According to LAK with a full core hole on r²SCAN geometries, an O atom (neighbours Ga at 1.89 Å (which has 4 O), Ga at 1.93 Å (4 O), Ga at 1.94 Å (4 O); 2.34 Å from the defect) at an O vacancy (charge 0; the missing O was bonded to 2 In and 2 Ga; nearest metals In at 2.0 Å, Ga at 2.0 Å, Ga at 2.4 Å, In at 2.9 Å and In at 3.4 Å) in indium gallium oxide (amorphous, 1 In per 1 Ga) (broadening of 1 eV, energy axis shifted so the ZnO peak matches experiment) (remark: not checked against measurements; a learned potential made the glass) has an oxygen K-edge photoabsorption cross section at peak 1 of 3 of 1.19 Mb, an O K-edge absorption cross section at the 2nd of 3 peaks of 0.78 Mb and an O K-edge XANES peak cross-section (peak 3 of 3) of 0.43 Mb.
At the RPBE//rev-vdW-DF2 level, the reaction MoBr4* + H* → MoBr3* + HBr* on Mo/Si-terminated tetragonal MoSi2(110) (remark: this method puts whole depositions too far uphill) shows an energy change of the surface reaction, each species adsorbed on its own of 1.39 eV.
According to r²SCAN molecular dynamics, one impact of a neutral 25 eV Kr atom on reconstructed a-SiO2 surface with F (perpendicular impact, aimed 0.56 Å laterally from a F atom lying 1.4 Å beneath the top and 0.92 Å from a Si atom 2.3 Å beneath the top, 0 K slab) (remark: not checked against measurements; the slab is thin for this impact; one trajectory, not a mean; a learned potential made the glass) has a number of the slab's bonds left broken between the atoms that remain, after relaxing of 1 and a post-relaxation number of new bonds between the remaining slab atoms of 2.
According to LAK on r²SCAN geometries, a Ga atom (neighbours O at 1.78, 1.82, 1.87 and 1.95 Å; nearest metal Ga at 2.75 Å; 2.37 Å from the defect) at an O vacancy (charge +2; the missing O was bonded to 1 In and 2 Ga; nearest metals Ga at 2.4 Å, In at 2.5 Å, Ga at 2.5 Å, Zn at 2.9 Å and Zn at 3.3 Å) in amorphous In-Ga-Zn-O (In:Ga:Zn = 1:3:2) (remark: such values missed their lab check; a learned potential made the glass) has a gallium-71 quadrupolar coupling C_Q of 29.2 MHz and a quadrupole asymmetry parameter η of 0.82.
According to HSE06 hybrid DFT, the La_Hf-W_Hf associate in ordered Hf0.5Zr0.5O2 [Pc] (polar orthorhombic phase, Hf and Zr in alternate (001) planes, charge -1, spin 1, about C1 symmetry, nucleus: La with 8 O at 2.23 to 2.92 Å, part of the defect, 3.68 Å from the atom with the most spin) (remark: hardly checked against measurements for such a metal; the isotropic part lacks core polarization) has an isotropic hyperfine constant a_iso of ¹³⁹La of 1.22 MHz and a b(¹³⁹La) (A∥ = a_iso + 2b) of 0.60 MHz.
According to PBEsol on r²SCAN geometries, Ti hopping between interstitial positions in IrSi [Pnma] (short axis b, intermediate axis a, long axis c) (remark: not checked against measurements) has a diffusion barrier along [010] of 1.18 eV, a migration barrier within the (100) plane of 1.26 eV, an E_m (3D) of 1.75 eV, a highest saddle-point energy along the Ti diffusion path relative to bulk Ti of 2.48 eV, a relative energy of the true interstitial configuration, referenced to the most stable configuration with the atom on a host site of 0.42 eV and a diffusion barrier between interstitial sites, excluding paths that rest on a host atom's site of 0.84 eV.
According to r²SCAN ΔSCF on r²SCAN+rVV10 geometries, a Cl atom (bonded to Ta, and to Si of the surface; Cl-Ta 2.85 Å, Cl-surface Si 2.08 Å) of intact adsorbed TaCl5 on adsorbate-free β-Si3N4(0001) (surface coverage 0.67 nm⁻²) (remark: not checked against measurements; the surface is metastable, as it has a lower form; partly dissociated, with a bond stretched by over 18%) has a Cl 2p3/2 core-level shift vs. the mean of the 5 Cl atoms bonded to Ta in gas-phase TaCl5 of -0.10 eV, a Cl 2p3/2 CLS, initial-state component, relative to Cl bonded to Ta in TaCl5(g), 5-atom mean of 0.92 eV and a chlorine 2p3/2 shift, final-state (screening) part, relative to Cl bonded to Ta in gaseous TaCl5, averaged over 5 such atoms of -1.02 eV.
According to PBEsol on r²SCAN geometries, a Co_Si center in Ni3Si [Pm-3m] (remark: not checked against measurements) has a heat of solution of cobalt (references: bulk Co and bulk Si) of 2.77 eV.
According to RPBE//rev-vdW-DF2, the reaction W(C2H4)Br* → WBr* + C2H4* on W(110) (remark: this method puts whole depositions too far uphill) has an energy change of the surface reaction, each species adsorbed on its own of 0.11 eV.
At the ωB97M-V/C-PCM//B3LYP-D4 level, the aqueous reaction NH2OH + H16Si10 (SMILES [SiH2]1[SiH]2[SiH2][SiH]3[SiH2][SiH]1[SiH2][SiH]([SiH2]2)[SiH2]3) → H17NOSi10 (SMILES NO[SiH]1[SiH]2[SiH2][SiH]3[SiH2][SiH]([SiH2]2)[SiH2][SiH]1[SiH2]3) + H2 (solutes in molecular (undissociated) form, 1 M in pure water, implicit solvation only) (remark: checked against only a few measurements) shows a Gibbs free energy change for the reaction at 25 °C of -43.2 kJ mol⁻¹.
According to HSE06 hybrid DFT, the Mg_Si-Ti_Si associate in 4H-CSi (most stable geometry for each charge state) (remark: not checked against measurements) has a lowest of the three principal elastic dipole components, charge -2, Fermi level pinned to the VBM (positive = lattice dilation) of 14.6 eV, a P_2 (principal elastic dipole components ordered P_1 ≤ P_2 ≤ P_3, positive = expansive), q = -2, E_F = E_VBM of 19.9 eV and a maximum principal elastic dipole, charge -2, E_F − E_VBM = 0 (positive for expansion) of 23.3 eV.
According to r2SCAN meta-GGA, Zn diffusion along the Σ17 (410)[001] symmetric tilt grain boundary in fcc Cu (remark: this method missed its lab check; may depend on the cell's width) has an E_m^[1-40] (Zn interstitial/interstitialcy) of 1.21 eV.
According to DFT-LDA, zb-AlN:Ga,Gd with Ga on 8.33% and Gd on 8.33% of cation sites (fully relaxed, single Al40Ga4Gd4N48 SQS) (remark: not checked against measurements) has a lattice constant a of 4.426 Å.
At the r²SCAN on HSE06 geometries level, Ca on Hf's site next to Ta on Hf's site in monoclinic HfO2 [P21/c] (charge 0, spin 1/2, about C1 symmetry, nucleus: Ca with 7 O at 2.25 to 2.37 Å, part of the defect, 2.35 Å from the atom with the most spin) (remark: this charge is never the stable one) shows an eQV_zz/h for ⁴³Ca of -3.31 MHz and a N↑ − N↓ in the atom's Voronoi cell of 0.014 electrons.
At the ωB97M-V/SMD//B3LYP-D4 level, Ge-Si bond oxidation by H2O2 + NH3 in water (SiGe, cluster model GeH(SiH3)2-SiH3) (3 more explicit waters, c(etchant) = 1 mol/L, etchant preassembled, oxidation in multiple steps) (remark: this method missed its lab check) shows an E_el(reactant complex) − E_el(separated reactants) of -20.6 kJ mol⁻¹, a relative electronic energy of TS1 (Si–O bond forming, separated reactants = 0) of -5.9 kJ mol⁻¹, an E(Int) − E(separated reactants), bond intact of -13.2 kJ mol⁻¹, an electronic energy of the second transition state relative to the separated reactants (Ge-O forms, Ge-Si breaks, O-O breaks and 2 H transfers) of 14.6 kJ/mol and an E_el(product complex) − E_el(separated reactants) of -449.1 kJ mol⁻¹.
According to RPBE//rev-vdW-DF2, the surface reaction O2(a) → 2 O(a) on ruthenium (10-15) precovered with 1.2 dmpd per square nanometre (1.69 nm² cell, dmpd: 2,4-dimethylpentadienyl) (remark: not checked against measurements; an adsorbed state may be short-lived; it may split as it lands) has an energy change of the surface reaction, each species adsorbed on its own of -3.40 eV.